amorphous HfO2 with 6.7 OH per nm², full inhibitor layer of benzotriazole (bound by benzotriazole + OH* → C6H4N3* + H2O), 1.19 nm² cell, 4.2 molecules per nm²
functional: r²SCAN+rVV10
remark: one patch of a glass that a learned potential made
mean N-Hf bond length to the surface: 2.37 Å
average Bader partial charge of the largest surface-bound fragment of a molecule: -0.73 e
supercell dipole moment change from the uninhibited surface, positive when the positive end points to the vacuum: 0.21 e Å